Simulation summary

intermetallic Mg3Rh2PtZn3 (P-62m, hexagonal) was studied in r2SCAN, where its DOS at the Fermi level (SOC included) equals 0.33 per eV per atom and its E_coh (SOC) equals 3.23 eV atom⁻¹.

VWB2 (vanadium tungsten boride) (Amm2, orthorhombic) was studied in r2SCAN, where its DOS at the Fermi level (SOC included) equals 0.42 per eV per atom and its E_coh (SOC) equals 6.84 eV atom⁻¹.

intermetallic Pd6PtIn2 (Fmmm, orthorhombic) was studied in r2SCAN, where its DOS at the Fermi level (SOC included) equals 0.46 per eV per atom.

NaRe2O2Cl6 (Immm) was studied in r2SCAN+rVV10, where its DOS at the Fermi level (SOC included) equals 0.23 per eV per atom.

intermetallic HfNb2Mn3 (P4/mmm, tetragonal) was studied in r2SCAN, where its DOS at the Fermi level (SOC included) equals 0.63 per eV per atom and its E_coh (SOC) equals 4.73 eV atom⁻¹.

Within r2SCAN, intermetallic Mg6Rh2Au (P-3m1, trigonal) is found to have a DOS at the Fermi level (SOC included) of 0.45 per eV per atom.

Within r2SCAN, intermetallic ScPd8Sn2 (Immm, orthorhombic) is found to have a DOS at the Fermi level (SOC included) of 0.33 per eV per atom.

CsPa2S5 (cesium protactinium sulfide) (Immm, orthorhombic) was studied in r2SCAN+rVV10, where its DOS at the Fermi level (SOC included) equals 0.70 per eV per atom.

Within r2SCAN, ScTiSnC (scandium titanium tin carbide) (P63mc, hexagonal) is found to have a DOS at the Fermi level (SOC included) of 0.29 per eV per atom.

Within r2SCAN, intermetallic Ir2PdZn8 (Immm, orthorhombic) is found to have a DOS at the Fermi level (SOC included) of 0.30 per eV per atom.

Sc3IBr7 (Cm) was studied in r2SCAN+rVV10, where its DOS at the Fermi level (SOC included) equals 0.40 per eV per atom.

Within r2SCAN, intermetallic ZrTaNb2Co2 (Fmm2, orthorhombic) is found to have a DOS at the Fermi level (SOC included) of 0.94 per eV per atom and an E_coh (SOC) of 5.94 eV atom⁻¹.

NiSbP (P213) was studied in r2SCAN, where its DOS at the Fermi level (SOC included) equals 0.24 per eV per atom.

BiSb5 (bismuth antimonide) (Cc, monoclinic) was studied in r2SCAN+rVV10, where its DOS at the Fermi level (SOC included) equals 0.03 per eV per atom.

Within r2SCAN, intermetallic Ag3Au2Ga (Pmm2, orthorhombic) is found to have a DOS at the Fermi level (SOC included) of 0.25 per eV per atom.

Within r2SCAN, hexagonal diamond tin is found to have a DOS at the Fermi level (SOC included) of 0.02 per eV per atom.